First-principles data

MgCrPd6 (P4/mmm) / r2SCAN / chromium 3d occupation number per atom 4.8 / occupied Cr 3d band center relative to the Fermi level -1.87 eV / palladium 4d occupation number per atom 9.4 / occupied Pd 4d band center relative to the Fermi level -2.70 eV
Cu2AgAu2Zn2 (C2/m) / r2SCAN / product of resistivity and electron mean free path along the least favourable axis 13.0 ×10⁻¹⁶ Ω m²
LaZn2Ga2 (I4/mmm) / r2SCAN / product of resistivity and electron mean free path along the least favourable axis 17.3 ×10⁻¹⁶ Ω m²
TaFe2Pd (P4/mmm) / r2SCAN / CIELAB lightness L* 82 / color coordinate a* -2 / CIELAB b* (+ yellow, − blue) -1 / CIE 1976 a,b chroma 2
Rb4NaPa3Se8 (R-3m) / r²SCAN+rVV10 / electron density-of-states effective mass 5.1 m₀ / Nc at 300 K 2.9e+20 cm^-3 / energy separation to the next conduction band of the same spin 0.00 eV / valence-band density-of-states effective mass 17 m₀ / effective density of states in the valence band at 300 K 1.8e+21 cm^-3 / energy offset ΔE to the next same-spin valence band 0.02 eV
YZnGe (P6_3/mmc) / r2SCAN / reflectivity (450 nm) 47 % / reflectivity (550 nm) 50 % / reflectivity (633 nm) 54 % / reflectivity (650 nm) 54 %
C20H14N4O4 (P-1) / r²SCAN+rVV10 / energy above the convex hull 394 meV/atom / cohesive energy per atom 5.18 eV atom⁻¹ / density ρ 1.51 g/cc
BaSr2In2 (P4/mbm) / r2SCAN / formation enthalpy -0.4 eV atom⁻¹